DFT results

Formula & Symmetry & Functional & Refractive index at long wavelengths & Electronic permittivity & Refractive index at 589 nm & Birefringence at long wavelengths & Birefringence at 589 nm & Abbe number \\
\hline
CsTl(SO$_{4}$)$_{2}$ & R-3, no. 148 & r2SCAN shifted to the HSE06 gap & 1.69 & 2.84 & 1.71 & 0.024 & 0.030 & 32 \\
TmTl$_{2}$RbCl$_{6}$ & R$\bar{3}$ & r2SCAN+rVV10 shifted to the HSE06 gap & 1.79 & 3.20 & 1.83 & 0.007 & 0.008 & 30 \\
VOF$_{2}$ (vanadium oxydifluoride) & Cc, no. 9 & r2SCAN+U shifted to the HSE06 gap & 1.78 & 3.17 & 1.81 & 0.464 & 0.501 & 31 \\
C$_{11}$H$_{12}$BrClN$_{2}$O$_{2}$ & P-1, no. 2 & r2SCAN+rVV10 shifted to the HSE06 gap & 1.77 & 3.15 & 1.83 & 0.366 & 0.429 & 19 \\